| compound | space group | system | theory | remark | result |
|---|---|---|---|---|---|
| Si dangling bond with N_3 back-bonding and an added F, near the Si3N4/GaN interface on the polar faces | - | 5.1 Å into the amorphous Si3N4 from interface 2, the N face, (000-1), of GaN against Si3N4 | HSE | one site in one model; the site was built around H, so may be tight; a lower structure may be missing; not checked against measurements | binding energy (positive if bound) relative to interstitial F 4.7 Å into the amorphous Si3N4 (Fermi level at the VBM of GaN) 3.90 eV; binding energy (positive if bound) relative to interstitial F 4.7 Å into the amorphous Si3N4 (Fermi level at mid-gap of GaN) 3.89 eV; binding energy (positive if bound) relative to interstitial F 4.7 Å into the amorphous Si3N4 (Fermi level at the CBM of GaN) 1.99 eV |
| ZrSiO4 | #141 | H_i-Y_Zr pair, charge -1, spin 1/2, about C1 symmetry, nucleus: Zr with 8 O at 2.16 to 2.35 Å and 1 H at 2.55 Å, with the most spin | DD-PBE0 on HSE06 geometries | not checked against measurements; this charge is never the stable one | quadrupole coupling eQVzz/h of ⁹¹Zr -49.1 MHz |
| Si | - | Te_Si-S_Si pair, charge +1, spin 1/2, about Cs symmetry, nucleus: Si with 4 Si at 2.35 to 2.37 Å, 5.87 Å from the atom with the most spin, mean of 2 alike | HSE | probably depends on the cell's size; sensitive to the k-mesh; the isotropic part lacks core polarization | isotropic ²⁹Si hyperfine coupling a -16.8 MHz; axial ²⁹Si hyperfine coupling b (A∥ = a + 2b) -0.52 MHz |
| hydroxylated anatase TiO2 (001) facet with 4.7 singly coordinated OH groups per nm² | - | Si atom (in Cl5Si2; bonded to 2 Cl and Si, and to O of the surface) of the adsorbed product of the step O-H* + Si2Cl6 → O-Si(SiCl3)Cl2* + HCl (SiCl3 = trichlorosilyl), coverage 0.78 per nm² | r2SCAN on r2SCAN+rVV10 geometries | the real surface's full reconstruction is left out; the product may have lower forms | Bader charge of Si (ground state) 2.34 e; Bader charge of Si (with the core hole, counting its charge) 1.69 e; adsorbate's gain of Bader electrons with the core hole (which overstates the charge transfer) 0.25 |